{"formula": "SnBi", "sg": "R3m, no. 160", "xc": "r2SCAN+rVV10", "shear modulus [GPa]": 15, "Young's modulus [GPa]": 38}
{"formula": "SrSeO₃", "sg": "P2₁/m, no. 11", "xc": "r2SCAN+rVV10", "shear modulus [GPa]": 33, "Young's modulus [GPa]": 85}
{"formula": "LiSbTe₂", "sg": "R-3m, no. 166", "xc": "r2SCAN+rVV10", "shear modulus [GPa]": 22, "Young's modulus [GPa]": 55}
{"formula": "CuMoO₄-III", "xc": "r2SCAN+U+rVV10", "shear modulus [GPa]": 58, "Young's modulus [GPa]": 150}
{"formula": "ordered Mg₀.₁₂₅Zn₀.₈₇₅O", "sg": "P3m1, no. 156", "xc": "r2SCAN", "shear modulus [GPa]": 43, "Young's modulus [GPa]": 117}
{"formula": "Ra₂GeO₄", "sg": "C2/m, no. 12", "xc": "r2SCAN", "shear modulus [GPa]": 25, "Young's modulus [GPa]": 66}
{"formula": "Sr₂FeTiO₆", "sg": "I4/m, no. 87", "xc": "r2SCAN", "shear modulus [GPa]": 93, "Young's modulus [GPa]": 234}
{"formula": "MgRh₄ZnTe₂", "sg": "P4mm, no. 99", "xc": "r2SCAN", "shear modulus [GPa]": 22, "Young's modulus [GPa]": 56}